Formula	Space group	Case	Functional	Remark	Transverse orbital magnetoresistance Δρ/ρ (averaged over three axes, with field times mean free path at 100 T nm) [%]	Transverse orbital magnetoresistance Δρ/ρ (averaged over three axes, with field times mean free path at 1000 T nm) [%]	Longitudinal orbital magnetoresistance Δρ/ρ (averaged over three axes, with field times mean free path at 100 T nm) [%]	Longitudinal orbital magnetoresistance Δρ/ρ (averaged over three axes, with field times mean free path at 1000 T nm) [%]
Ir4Si5	P21/m	r2SCAN structure, axes b < a < c	HSE06 + Boltzmann transport with a constant mean free path	not checked against measurements	1.1	34	0.25	7.1